Calculated properties

r2SCAN+rVV10 gives the etch step (*O)3SiF + CH3F(g) → (*O)2SiF2 + *OCH3 (CH3F breaking the Si-O back bond) on α-cristobalite SiO2(101) with 4.9 F per nm² (1.63 nm² cell) (remark: this method missed its lab check on barriers) an activation energy from the adsorbed state of 2.70 eV, a transition-state energy relative to the separated reactants of 2.38 eV, a reverse barrier height of 2.28 eV and a largest energy rise from any state to a later one on the reaction profile (overall barrier) of 2.70 eV.